DFT results

Zr2VAl3 (space group #166); hybrid DFT (HSE06); net magnetic moment 0.30 μB per atom
Mn3AgAs (space group P-4m2); MS1; net magnetic moment 0.00 μB per atom
Heusler MnFe2Si, uniaxially strained by -1.5% along [001]; DFT (PBEsol); net magnetic moment 0.75 μB per atom [measured: unstrained MnFe2Si (L2_1, Fm-3m): saturation moment per atom = 0.44 μB]
SrMn2C2 (space group I4/mmm); optB88-vdW (remark: doubtful: it relaxed to a cell whose proportions differ from the given one's by over 8%); net magnetic moment 0.36 μB per atom
AuNiO2 (space group #166); DFT (PBEsol); net magnetic moment 0.21 μB per atom
BaSrCaRuO6 (space group #82); PBEsol+SOC; net magnetic moment 0.19 μB per atom
Ba2LaRuO6 (space group #2), +0.5% (100) biaxial strain; TPSSh (remark: not the ground state); net magnetic moment 0.30 μB per atom
Co4HfV3 (space group #229); TPSS; net magnetic moment 0.88 μB per atom
L12 FePd3, P = 5 GPa; MS-PBEl; net magnetic moment 1.11 μB per atom [measured: FePd3 (Cu3Au type, Pm-3m) at ambient pressure: saturation moment per atom = 1 μB (approximate value)]
BaCo2Sb2 (space group #139); DFT (PBEsol); net magnetic moment 0.35 μB per atom
Co3ZnC (space group #221); LDA (VWN); net magnetic moment 0.18 μB per atom
Sc5Co4Ni (space group #123); PBEsol+SOC; net magnetic moment 0.10 μB per atom